crystal & case & theory & remark & segregation energy from the same sort of site in bulk CoSi2 (negative if bound) (most stable site) [eV] \\
\hline
Ru substituting for Co at the Σ5 (310)[001] symmetric tilt grain boundary of fluorite CoSi$_2$ & solute coverage 1.12 atoms/nm² & RPBE & not checked against measurements; a lower structure may exist & -1.14 \\